[PBEsol + Landauer transport] interstitial O at a high-Σ asymmetric grain boundary in bcc Mo (Σ75, (3 -4 0)/(2 -11 10), 52.2°), position 11 in the MLIP stability order of 142 sites (most stable = 1), coverage of 0.67 solute atoms per nm² (remark: the same calculation in r2SCAN missed its lab check on pure metals' clean boundaries): specific resistance added to the clean boundary's = 0.056 fΩ m², specific resistance = 0.962 fΩ m², mean electron reflection probability (incident from the (3 -4 0) grain) = 54.2 %, mean electron reflection probability (incident from the (2 -11 10) grain) = 53.6 %, Landauer conductance per area = 0.5604 ×10¹⁵ S/m²
[r²SCAN + Landauer transport] N-containing symmetric tilt CSL boundary Σ13 (431)[-111] in fcc-Cu, interstitial, 1.02 solute atoms/nm² (remark: this method missed its lab check on pure metals' clean boundaries; the solute changed the boundary's structure; may not be converged): specific resistance added to the clean boundary's = 0.125 fΩ m², specific resistance = 0.266 fΩ m², mean electron reflection probability = 23.6 %, Landauer conductance per area = 0.8851 ×10¹⁵ S/m²